Simulation summary

russellite BWO by hybrid DFT (HSE06) -> computed band gap 3.4 eV
rubidium samarium copper selenide (RbSm2CuSe4) (space group Cmcm) by hybrid DFT (HSE06) (remark: 4f levels left out) -> computed band gap 1.6 eV
gallium tin bromide (GaSn2Br5) (space group Pbcn) by hybrid DFT (HSE06) -> computed band gap 2.9 eV
chalcopyrite zinc tin phosphide (space group I-42d) by hybrid DFT (HSE06) -> computed band gap 1.7 eV; vs expt.: band gap 1.45 eV (chalcopyrite, 300 K, direct, undoped)